Formula  Space group  Method  Remark  θ$_{D}$ from elastic constants [K]  measured
ordered Zn$_{0.25}$Cd$_{0.75}$O  P$\bar{4}$3m, no. 215  SevenNet-0 (machine-learned potential)  -  261.9  -
TiNbC2  P4/mmm  MACE-MPA-0 (machine-learned potential)  -  831.4  -
ordered GaSc$_{0.5}$Al$_{1.5}$BN$_{4}$  Cm, no. 8  MACE-MPA-0 (machine-learned potential)  -  771.1  -
calcium silicide CaSi$_{4}$  Fmmm, no. 69  MACE-MPA-0 (machine-learned potential)  doubtful  343.6  -
magnesium metasilicate (MgSiO$_{3}$)  C2/m, no. 12  SevenNet-0 (machine-learned potential)  -  719.4  MgSiO3 (enstatite, Pbca): Debye temperature = 731 K (from elastic constants, from room-temperature mean sound velocity)
ordered CaTe$_{0.5}$Se$_{0.5}$  P4/mmm, no. 123  PET-MAD-S 1.6 (machine-learned potential)  -  293.3  -
zinc tin trioxide (ZnSnO$_{3}$)  C2/m, no. 12  DFT (PBE)  -  339.7  -
iron nickel selenide FeNiSe$_{2}$  P$\bar{3}$m1, no. 164  DFT (PBE)  -  302.9  -
ordered In$_{0.2}$Al$_{0.8}$P$_{0.6}$As$_{0.4}$  R3m, no. 160  PET-OMat-S (machine-learned potential)  -  400.8  -
SnPbTe2  P4/mmm  SevenNet-l3i5 (machine-learned potential)  -  179.4  Pb0.50Sn0.50Te (alloy, NaCl type, Fm-3m): Debye temperature = 181.7 K (6.8e+19 carriers per cm³, from elastic constants)
Si3Ge2Sn  P3m1  DFT (PBEsol)  -  367.9  -
As2 Ga1 In2 P1  Imm2, no. 44  DFT (PBE)  doubtful  275.5  -
ordered Co$_{2}$Hf$_{0.5}$Zr$_{0.5}$Ge$_{2}$  Cmmm, no. 65  MACE-MPA-0 (machine-learned potential)  -  373.1  -
Ru$_{3}$Ir intermetallic  Pm$\bar{3}$m, no. 221  PET-OMAD-S (machine-learned potential)  -  542.5  -
ordered LiMg$_{0.5}$Hg$_{0.5}$  P4/mmm, no. 123  AM05  -  240.8  -
HfZrGeSiO8  I-4  MACE-MPA-0+D3(BJ) (machine-learned potential)  -  575.1  -